Computed values

| Compound | Case | Functional | Remark | Gibbs energy at 25 °C of the 2nd TS (Si–F bond formation, 4 hydrogen transfers) minus that of the separated reactants [kJ/mol] | ΔG(separated reactants → Si-O cleavage TS3) at 25 °C [kJ/mol] |
|---|---|---|---|---|---|
| H₂F₃⁻ attack on a SiF₃-OSiH₃ cluster representing SiO₂ with Si–O bond rupture in aqueous medium | 3 further explicit waters, etchant at 1 mol/L, associative path | r²SCAN-D4/SMD//B3LYP-D4 | this method missed its lab check | -1.0 | -20.4 |